With r2SCAN meta-GGA, we obtain for TaCo2Pd [P4/mmm, tetragonal] a V/N of 13.0 Å³/atom. With r2SCAN+rVV10, we obtain for Tl2Hg2PaI6 [C2/m, monoclinic] a V/N of 42.9 Å³/atom.